crystal	method	effective hole mass along the crystallographic c axis [m0]	b-axis hole effective mass [m0]
urusovite (CuAlO(AsO₄))	r2SCAN meta-GGA	6.0	46